Calculated properties

Task: estimate the GW (G0W0@r2SCAN) result for ZnMgK₄O₄ in Pban.
Answer: calculated energy gap 5.0 eV

Q: What does r2SCAN+rVV10 give for KSn₄P₃O₁₂ in F4̄3c?
A: The enthalpy of formation is -2.1 eV per atom.

Q: What does DFT-r2SCAN give for Pd₂GeTe₆ in P3̄m1?
A: The enthalpy of formation is -0.2 eV per atom.

Task: estimate the DFT-r2SCAN result for AlFe₄VTi₂ in P4/mmm.
Answer: V/N 12 Å³ per atom

Q: What does DFT-r2SCAN give for GeAsSe in Amm2?
A: The optical dielectric constant is 9.06.

Task: estimate the DFT-PBEsol result for Mg2Rh in I4/mmm.
Answer: density 5.00 g/cc and N(E_F) 0.32 per eV per atom

Task: estimate the DFT-HSE06 result for BiTlO₂ in P2.
Answer: enthalpy of formation -0.9 eV per atom

Q: What does DFT-r2SCAN give for PbCsSb in Cmc2₁ (temperature: 600, doping: 20)?
A: The two-signed S(600 K) is 37 μV/K and the p-type S²σ along the best axis normalized to the polycrystalline value is 1.28.

Task: estimate the DFT-r2SCAN result for Sn₂Cs₂O₃ in P2₁.
Answer: calculated energy gap 2.4 eV

Q: What does HSE06, of the electrons alone, at long wavelengths give for Mo₂AlCsO₈ in P3̄m1?
A: The optical birefringence is 0.025 and the refraction index is 1.629.

Task: estimate the DFT-r2SCAN result for HgNa₃ in Fm3̄m.
Answer: transparency bandwidth above the lowest plasmon energy 0.00 eV, width of the spectral range with hyperbolic behavior 0.00 eV, CIELAB chroma 5, CIELAB L* 93, a* -2 and b* 5

Task: estimate the the Bethe-Salpeter equation (on r2SCAN's bands) result for WSrBa₂O₆ in Fm3̄m.
Answer: S_1 exciton binding energy (BSE) 1.033 eV, energy separation from S_1 to the first bright excitonic state 498 meV, first bright exciton's total oscillator strength 1.33 per nm³ and ΔE_ST 295.1 meV

Q: What does r2SCAN+rVV10 give for Pb2SnF6 in Pmc21 (remark: without LO-TO splitting)?
A: The ω_max(Γ) is 451 cm⁻¹.

Q: What does PBEsol, fully quasi-harmonic give for NbB₂ in P6₃/mmc?
A: The PBEsol orientation-averaged coefficient of linear thermal expansion α at room temperature in the full quasiharmonic approximation is 6.1 10⁻⁶/K.
Measurements on NbB2 (P6/mmm) find a linear thermal expansion coefficient of 8 10⁻⁶/K (300 to 1300 K).

Q: What does DFT-r2SCAN give for Sr4Re7O28Cl in P1 (no spin)?
A: The density is 4.61 g/cc and the cohesive energy is 5.72 eV per atom.

Task: estimate the DFT-r2SCAN result for TaFeBa₂O₆ in P4/mmm.
Answer: minimum energy separation to the next conduction band for states near the CBM 0.40 eV and minimum energy spacing between the highest and second-highest valence bands near the band edge 0.96 eV

Q: What does r2SCAN+rVV10 give for HgMg in Pm3̄m?
A: The net magnetic moment μ is 0.0 μ_B/atom.

Q: What does DFT-r2SCAN give for CaPtAl in Pnma?
A: The net magnetic moment μ is 0.0 μ_B/atom.

Q: What does linear response in PBEsol give for RhScH in P4/mmm?
A: The electron-phonon coupling constant λ is 0.24.

Task: estimate the DFT-r2SCAN result for Mn2Rh4SnGe in R-3m.
Answer: spin polarisation P of the electric current 88 %, lowest plasma frequency ω_p along any direction 4.43 eV, plasma frequency maximized over polarization directions 4.43 eV, resistivity × mean free path (ρλ) 16.6 10⁻¹⁶ Ω m², ρλ along the best axis 16.3 10⁻¹⁶ Ω m² and worst-axis ρλ product 17.3 10⁻¹⁶ Ω m²

Q: What does anisotropic Eliashberg theory in PBEsol give for Nb2N3 in P-4m2?
A: The anisotropic Eliashberg T_c is 4.9 K.

Task: estimate the Boltzmann equation in PBEsol result for GaK₃P₂ in Ibam (temperature: 300).
Answer: PBEsol mean lattice thermal conductivity κ_L at room temperature 1.12 W/m-K

Task: estimate the r2SCAN+rVV10 result for ThSiI in P3̄m1.
Answer: width of the spectral range with hyperbolic behavior 0.53 eV, CIELAB chroma 6, CIELAB L* 64, a* 4, b* 4 and smallest principal plasma frequency ħω_p 0.38 eV

Q: What does DFT-r2SCAN give for Zn₄KAsP₂ in R3̄m?
A: The V/N is 21 Å³ per atom.

Q: What does DFT-r2SCAN give for ZrTiN2 in R-3m?
A: The fraction of incident solar radiation absorbed by a flat surface is 20 %, the plasmonic figure of merit −ε′/ε″ at 633 nm is 3.84, the reflectance R at λ = 633 nm is 87 %, the light transmittance τ_v of a layer of thickness 10 nm under daylight illumination is 67 %, the difference in %R between polarizations (λ = 633 nm) is 2 points and the ratio of the two largest principal plasma energies (smaller/larger) is 0.97.

Q: What does DFT-r2SCAN give for 2H-TaLiS₂?
A: The enthalpy of formation is -1.4 eV per atom.

Q: What does DFT-r2SCAN give for LaAcO2Te in I4mm?
A: The V/N is 24 Å³ per atom.

Q: What does r2SCAN, of the electrons alone, at long wavelengths give for TiNa₂OBr₄ in Imm2?
A: The refraction index is 1.811 and the optical birefringence is 0.120.

Task: estimate the r2SCAN+rVV10 result for TaO₂I in Cmcm.
Answer: frequency of the lowest Γ-point optical mode 37 cm⁻¹

Task: estimate the r2SCAN+rVV10 result for BaTl₂I₄ in I4/mmm.
Answer: calculated energy gap 1.9 eV

Q: What does DFT-r2SCAN give for GaCsSBr₂ in Pca2₁?
A: The density is 3.72 g/cc, the signed distance to the hull of all other phases (positive above) is 11 meV/atom and the cohesive energy is 3.20 eV per atom.

Q: What does DFT-r2SCAN give for V₂BaTl₄O₈ in P4₂/mnm?
A: The calculated energy gap is 2.9 eV.